Calculated properties

crystal	case	functional	defect formation energy [eV]
behierite (tantalum orthoborate)	neutral missing tantalum atom, Ta-rich	r²SCAN	18.81